DFT results

When copper-site cobalt in delafossite YCuO2 (space group R-3m) (sublattice concentration 1/7) is calculated with PBEsol+SOC, the total magnetic moment per cell is 1.996 μB, the largest local magnetic moment (spin contribution) is 1.909 μB and the maximum absolute site-resolved orbital moment m_orb is 0.158 μB. We ran r2SCAN on nickel-site arsenic in hexagonal BaNiO3 (space group P6_3mc) (sublattice concentration 1/6) and found that its total magnetic moment per cell is 1 μB and its largest local magnetic moment (spin contribution) is 0.478 μB. We ran PBEsol+DMFT on a neutral vacant ruthenium site in tetragonal Ti3RuCu2 (space group P4/mmm) (24-atom host supercell) and found that its maximum long-time d-shell magnetic moment in the paramagnetic phase is 0.598 μB and its maximum equal-time d-shell moment is 1.747 μB. We ran MS1 on a rhombohedral Mg5Zn(10-10) slab (space group R32) (9.2-Å-thick slab) (remark: doubtful: it includes the strain energy of another functional's geometry) and found that its E_surf is 0.77 J/m².